Computed values

additional He atom in a-Ti$_{42}$Si$_{8}$N$_{50}$, in one cell, at the highest saddle of the easiest endless path, with nearby atoms Ti 1.80, N 1.97, Ti 2.07, Ti 2.11 Å away by r2SCAN meta-GGA (remark: a learned potential made the glass) => He Bader charge -0.08 e, approximate partial volume of He 3.2 Å³, maximum host-atom displacement (N atom) 0.50 Å
Si$_{2}$V (P6$_{2}$22, #180), He at a vacancy trap on the Si sublattice, He with 7 Si and 5 V neighbors by r2SCAN meta-GGA => Bader charge on He -0.12 e, volume of the He atom's Bader basin 5.0 Å³
a-GeSe, one He atom, static geometry at the minimum-energy site of one simulation cell, centre 2.89 Å from the closest atom of the guest-free glass, closest contact He···Se = 2.93 Å by r2SCAN+rVV10 (remark: a learned potential made the glass) => He Bader charge -0.03 e, max. glass-atom displacement 0.06 Å, strain energy of the glass network 0.01 eV
a-Ta$_{3}$N$_{5}$, one He atom, at one cell's bottleneck, in a ring of 5 Ta and 5 N atoms, centred 1.91 Å from the nearest atom of the undisturbed glass, closest contact He to Ta 2.10 Å, at the transition state by r2SCAN+rVV10 (remark: a learned potential made the glass; bonds of the glass change) => He Bader charge -0.06 e, max. glass-atom displacement 0.37 Å, strain energy of the glass network 0.36 eV